Calculated properties

Compound, Case, Theory, Remark, "EB(C 1s) + Φ(adsorbate-free surface) − EB(C 1s, C bonded to H, 2 C and Ru in RuCp2 gas) [eV]"
bare Rh(111), "C atom (in C5H5Ru; bonded to H, 2 C and Ru; one of 5 alike) of reacted RuCp2 (split into C5H5Ru (on Rh) and C5H5 (on Rh)), coverage 1.01 per nm²", PBEsol ΔSCF on r2SCAN+rVV10 geometries, not checked against measurements; other products may be lower, -0.37